Simulation summary

AgIn(11-20) surface in P3m1, trigonal, 6.2 Å thick film by PBEsol => mean distance to the nearest neighbour 2.776 Å, distance between the film's outermost nuclei 5.213 Å, shortest distance between two atoms 2.744 Å